Simulation summary

Compound, Symmetry, System, Functional, Remark, Energy of formation [eV/atom], experiment
Al2CuCo, Cmmm, -, LDA, -, -0.31, -
As2FeAlO6, R3m, -, PBE, doubtful: it includes the strain energy of another functional's geometry, -1.51, -
Al3CrY, Pnma, -, PBE, -, -0.21, -
PbKCl3, Pm-3m, -, optB88-vdW, -, -1.69, -
AlGa3InN5, P1, "P1 ordered phase, 60% dissimilar pairs", PET-OMAD-S (machine-learned potential), -, -0.63, -
Ga2Sr, P6/mmm, -, PET-OMat-S (machine-learned potential), -, -0.50, -
Ge2Ga2Te5, P-3m1, -, r2SCAN+rVV10, -, -0.13, -
MoSSe, P3m1, -, MACE-MPA-0 (machine-learned potential), doubtful: it includes the strain energy of another functional's geometry, -0.53, -
18H-SiC, -, -, PBE+D4, doubtful: it includes the strain energy of another functional's geometry, -0.33, "SiC (phase not stated): formation enthalpy -65.3 kJ/mol, or -0.338 eV/atom (298 K)"
Cs2SeBr6, Fm-3m, -, PBEsol, -, -1.15, -
PbAgAs, P4_2/mmc, -, SevenNet-0 (machine-learned potential), -, 0.17, -
CaF2, P4_2/mnm, -, PBE+D3(BJ), -, -4.19, "CaF2 (fluorite, Fm-3m): formation enthalpy -1228 kJ/mol (298.15 K)"
SnIn3Au2, R-3m, "R-3m ordered phase, 50% dissimilar pairs", r2SCAN+SOC, doubtful: it includes the strain energy of another functional's geometry, -0.27, -
NbZrHfN3, P-3m1, "P-3m1 ordered phase, 33% dissimilar pairs", optB86b-vdW, doubtful: it includes the strain energy of another functional's geometry, -1.71, -
InAlSc4N6, Pm, -, RPBE, doubtful: it includes the strain energy of another functional's geometry, -1.39, -
SnZn4SeTe4, P4mm, -, MS2, doubtful: it includes the strain energy of another functional's geometry, 0.04, -
CSi11, C222, -, PET-OMat-S (machine-learned potential), -, 0.51, -
HfSiC2, P6_3mc, -, vdW-DF-cx, doubtful: it includes the strain energy of another functional's geometry, -0.08, -
L10 PtNi, -, -, SevenNet-0 (machine-learned potential), -, -0.11, "Pt0.5Ni0.5 (alloy, Fm-3m): formation enthalpy -9.264 kJ/mol (298 K, solid solution, from solid Pt and Ni)"
Ge2InSbTe5, P-3m1, P-3m1 order with 0% unlike pairs, rev-vdW-DF2, -, -0.15, -
Zn3CaS3Se, P3m1, -, PET-OMat-S (machine-learned potential), -, -1.00, -
Sn2Cu3Ag3, Pmm2, -, LDA, -, 0.07, -
Sc2YLaO6, I-42m, -, r2SCAN, doubtful: it includes the strain energy of another functional's geometry, -3.77, -
MgCdZn4O6, P3m1, -, PBEsol, -, -1.59, -
VNbC, P3m1, -, r2SCAN, -, -0.55, -
WSnO5, I4mm, -, r2SCAN, -, -1.86, -
Nb4Ta2C3, C2/m, "C2/m ordered phase, 39% dissimilar pairs", r2SCAN, -, -0.66, -
kieserite (MgH2SO5), -, -, r2SCAN, -, -1.80, "formation enthalpy -382.9 kcal/mol, or -1.845 eV/atom (298 K, crystalline)"
Mg2N2O7, C2/m, -, PBEsol, -, -0.98, -
ZrSi5C4Ge2, R3, -, LDA, -, 0.06, -
Sn4VS9Se, P3m1, -, LDA, -, -0.56, -
InScN2, Pmmn, -, PET-OMat-S (machine-learned potential), -, -0.82, -